First-principles data

Be2HgZnTeSe3 (Cm), -0.8% biaxial strain in the (001) plane
functional: PET-MAD-S 1.6 (machine-learned potential)
cell volume per atom: 22.7 Å³/atom

monoclinic Ga3 In3 Se4 Te2 (Cm, monoclinic)
functional: r2SCAN+D3(BJ)
cell volume per atom: 29.1 Å³/atom

orthorhombic Ga1 O3 Yb1 (Pnma, orthorhombic)
functional: DFT-r2SCAN
cell volume per atom: 10.8 Å³/atom

Hf5IrIn4 (P4/mmm)
functional: DFT-r2SCAN
cell volume per atom: 20.5 Å³/atom

C32H26P2O4 (P-1)
functional: PBEsol+D3(BJ)
cell volume per atom: 9.0 Å³/atom

tetragonal Pd5 Ti3 (P4/mmm, tetragonal), at 5 GPa
functional: vdW-DF3-opt1
cell volume per atom: 14.8 Å³/atom

monoclinic As1 Ga1 In1 N1 (Cm, monoclinic)
functional: DFT-r2SCAN
cell volume per atom: 18.8 Å³/atom

tetragonal Hf1 O4 V1 (I-4m2, tetragonal)
functional: SevenNet-0 (machine-learned potential)
cell volume per atom: 12.8 Å³/atom

orthorhombic Br4 C1 N2 S3 (Pna2<sub>1</sub>, orthorhombic), at 3 GPa
functional: rVV10
cell volume per atom: 20.8 Å³/atom

tetragonal Br2 Ni1 O2 Sr2 (I4/mmm, tetragonal), no spin
functional: rev-vdW-DF2
cell volume per atom: 19.6 Å³/atom

orthorhombic La1 Rh1 Si2 (Cmcm, orthorhombic), -1% uniaxial strain along [010]
functional: MACE-MPA-0 (machine-learned potential)
cell volume per atom: 19.5 Å³/atom

orthorhombic C<sub>3</sub>H<sub>20</sub>N<sub>4</sub>S<sub>10</sub> (Fmm2, orthorhombic), at 0.5 GPa
functional: rVV10
cell volume per atom: 13.2 Å³/atom